- K2TlVSe4 (I-42m), +2% uniaxial strain along [001]: PET-OMat-S+D3(BJ) (machine-learned potential) frequency of the lowest Γ-point optical mode (negative values denote imaginary frequencies) 40.30 cm^-1
- cubic BP, applied [110]–[001] shear of +4.5%: PBEsol+D3(BJ) theoretical energy band gap 0.73 eV; vs lab value: unstrained BP (adamantine, F-43m): band gap = 2.0 eV (300 K)
- AgNiSr2Si6 (Amm2): optB86b-vdW (remark: doubtful: it includes the strain energy of another functional's geometry) formation energy from the elements -0.36 eV per atom
- ZnAgAu2 (P4/mmm): SOGGA atomic volume 15.8 Å³ per atom
- Al3GaInSb5 (R3m): r2SCAN frequency of the lowest Γ-point optical mode (negative values denote imaginary frequencies) 32.04 cm^-1, mean phonon thermal conductivity κ_ph at a temperature of 300 K 18.87 W/m·K, in-plane (⊥ c) lattice thermal conductivity at 300 K 22.55 W/m·K, directionally averaged lattice thermal conductivity at 300 K without isotope scattering 19.25 W/m·K
- ordered NaSe0.5S0.5 (P63mc): LAK formation energy from the elements -1.02 eV per atom
- Fe6Al3VSi2 (Cmmm), +1.6% uniaxial strain along [001], other dimensions held: r2SCAN (remark: without LO-TO splitting) highest phonon wavenumber at q = 0 (without LO–TO splitting) 393 cm^-1
- InY2La (P4/mmm): TASK mean density of states in a window of roughly ±0.2 eV centred on E_F 0.878 states/eV per atom, Fermi velocity averaged over the Fermi surface 3.472 10⁵ m/s
- K4H3F (I4/mmm): PBEsol (remark: without LO-TO splitting) highest phonon wavenumber at q = 0 (without LO–TO splitting) 636 cm^-1
- Sn4Sr (I4/mmm): PBEsol mean density of states in a window of roughly ±0.2 eV centred on E_F 0.466 states/eV per atom, G_H 6.36 GPa, Hill-averaged Young's modulus 18.17 GPa, elastic stiffness c11 64.34 GPa, elastic stiffness c12 48.28 GPa, elastic stiffness c13 26.48 GPa
- SnIn4Te7 (P-3m1): OFR2 (remark: doubtful: it includes the strain energy of another functional's geometry) formation energy from the elements -0.32 eV per atom
- YAu2Ge2 (I4/mmm): r2SCAN (remark: without LO-TO splitting) highest phonon wavenumber at q = 0 (without LO–TO splitting) 285 cm^-1
- Al2ZrO5 (Cmcm): MACE-MPA-0 (machine-learned potential) atomic volume 11.6 Å³ per atom
- Ba3Lu4O9 (R-3): r2SCAN frequency of the lowest Γ-point optical mode (negative values denote imaginary frequencies) -98.21 cm^-1, ε_∞ (isotropic average) 4.020, zero-frequency electronic refractive index (directional average) 2.005, signed birefringence (n_ε − n_ω) 0.042
- Zn3S2Se (I-4m2), (100) in-plane biaxial strain of -1.5%: Stillinger-Weber (force field) atomic volume 20.6 Å³ per atom
- ordered AlP0.5Sb0.5 (R3m), [0001] axis strained uniaxially by +2.25%: PBEsol frequency of the lowest Γ-point optical mode (negative values denote imaginary frequencies) 43.35 cm^-1